With DFT-PBEsol, we obtain for SnCdSi2O6 (space group C2/c) an electron band mass of 1.99 m_e.
Calculations on BaSnTi2O6 (space group Amm2) with DFT-PBE yield an electron band mass of 1.04 m_e.
With DFT-PBEsol, we obtain for Ba3ZnTa2O9 (space group P-3m1) an electron band mass of 0.79 m_e.
Calculations on In5Ga3Se6S2 (space group P3m1) (ε_[0001] = -1.6%, uniaxial) with PBE+D3(BJ) yield an electron band mass of 0.08 m_e.